{"formula": "titanium trialuminide (Al3Ti)", "sg": "#139", "case": "(112)-oriented surface, axes: 3.8 × 3.8 × 8.6 Å", "xc": "rev-vdW-DF2", "remark": "not checked against measurements", "E_vac − EF [eV]": 4.33}
{"formula": "monoclinic hafnium oxide", "sg": "#14", "case": "vacancy–Sn complex (V_O–Sn_Hf), charge +2, on the O site with 3 Hf at 2.04 to 2.14 Å, atom: Hf with 6 O at 2.03 to 2.19 Å, 2.3 Å from the defect", "xc": "r2SCAN ΔSCF", "remark": "such values missed their lab check, which had only other elements; the frozen core may make Hf's shifts 10 to 20% too large", "ΔBE(Hf 4f) vs. defect-free bulk [eV]": 0.61, "Hf 4f initial-state CLS vs. defect-free bulk [eV]": 0.60, "screening contribution to the Hf 4f binding-energy shift with respect to the pristine crystal [eV]": 0.01}
{"formula": "gas-phase reaction Ru(CO)4(thf) → Ru(CO)4 + THF", "case": "thf: tetrahydrofuran", "xc": "a collision-limit estimate on ωB97M(2)//PBE0-D3(BJ)", "remark": "not checked against measurements", "upper limit of log10 k∞ (k∞ in s⁻¹) at 200 °C": 11.1, "upper limit of log10 k∞ (k∞ in s⁻¹) at 300 °C": 12.4}
{"formula": "bare cubic TaN(100), distorted", "case": "surface Ta atom (bonded to 5 N, and to N of the adsorbate; 0.5 Å below the adsorbate-free surface's top heavy atom; one of 2 alike) beside intact adsorbed NH2, coverage 0.65 per nm²", "xc": "PBEsol ΔSCF on r2SCAN+rVV10 geometries", "remark": "its lab check passed, but had no case like this; the thin slab distorts; the surface is metastable, as it has a lower form; the slab is probably too thin, so it may be 0.4 eV off; its calibration, in a metal, may not carry over", "EB(Ta 4f7/2) (EF = 0, calibrated to one experimental line) [eV]": 23.61}
{"formula": "wurtzite AlN with In on 16.7% of the cation sites, with the dopants filling adjacent basal planes in turn", "case": "stress-free, Al40In8N48 cell, single domain", "xc": "GGA-PBEsol", "remark": "the same calculation in r2SCAN+rVV10 missed its lab check", "d33 [pm/V]": 5.4, "d31 [pm/V]": -2.5, "d15 [pm/V]": -4.4, "d33,f (clamped film, along c) [pm/V]": 3.92}
{"formula": "asymmetric 52.2° grain boundary (3 -4 0)/(2 -11 10) (Σ75) in CsCl-type IrAl", "xc": "PBEsol + spin-orbit coupling + Landauer transport", "remark": "the same calculation in r2SCAN missed its lab check on pure metals' clean boundaries; a form of nearly equal energy has another resistance; may not be converged", "resistance-area product [fΩ m²]": 9.67, "mean electron reflectance with the (3 -4 0) grain as the incident side [%]": 74.6, "mean electron reflectance with the (2 -11 10) grain as the incident side [%]": 74.9, "Landauer G/A [×10¹⁵ S/m²]": 0.07732}
{"formula": "freestanding (110)-oriented ZrO2 thin film 8 cation layers thick, cut from the ferroelectric orthorhombic Pca2_1 phase", "case": "polar axis along c, 4 H2O adsorbed on each surface per 37 Å² cell", "xc": "PBEsol on r2SCAN+rVV10 geometries", "remark": "not checked against measurements", "energy with respect to the bulk monoclinic (P21/c) phase and isolated H2O at 0 K [meV per cation]": -154.1, "energy of the uncleaved crystal above the bulk monoclinic phase (space group P21/c) [meV per cation]": 52.3}
{"formula": "Ir(CH2CHCH2)(CH2CCH2)/Ir(111)", "xc": "rev-vdW-DF2", "net adsorbate charge (Bader partitioning of the electron density) [e]": -0.06, "ΔWF on adsorption, 1.03 nm² per adsorbate [eV]": -1.34, "maximum harmonic vibrational wavenumber of the adsorbate [cm-1]": 3089}
{"formula": "Si(CH3)3–OSiH3 + F⁻(aq) (Si–O cleavage, low-k OSG cluster model)", "case": "3 added explicit waters, c(etchant) = 1 mol/L, along the associative path", "xc": "DLPNO-CCSD(T)/CBS//B3LYP-D4 plus ωB97M-V/SMD solvation", "remark": "this method missed its lab check", "Δ‡G at 25 °C (greatest increase from the reactants or any preceding local minimum) [kJ/mol]": 93.5, "log10 of the reaction rate per bond in 1/s from the Eyring equation at 25 °C with 1 M etchant": -3.6}
{"formula": "clean (0001) facet of α-phase Al2O3", "case": "ordered monolayer of the carboxylic acid C12H24O2 (R-COOH → RCOO* + H*, R = undecyl, H* on a surface anion), 5.11 molecules/nm², 1 per cell", "xc": "rev-vdW-DF2", "remark": "this kind of calculation missed its lab check; such changes were mostly too negative", "Φ_coated − Φ_uncoated (step in E_vac at zero band bending) [eV]": -0.39}
{"formula": "α-cristobalite SiO2(101) with 4.9 single silanols per nm²", "case": "etch step (*O)Si(CH3)3 + HF(g) → *OH + SiF(CH3)3(g) (HF breaking the last Si-O back bond), 1.63 nm² cell", "xc": "HSE06-D3(BJ)//r2SCAN+rVV10", "remark": "r2SCAN+rVV10 missed its lab check on barriers; a lower path may exist", "intrinsic activation barrier (referenced to the adsorbed reactants) [eV]": 1.56, "ΔETS vs. isolated reactants [eV]": 0.90, "energy barrier for the back reaction from the adsorbed product complex [eV]": 1.52}
{"formula": "gas-phase reaction Al(CH3CH(CH2)CH3)I2 → Al(CH3CH(CH2)CH3)I + I", "xc": "r2SCAN-D4//PBE0-D3(BJ)", "remark": "not checked against measurements", "molar enthalpy of reaction at 298 K [kJ/mol]": 330.3}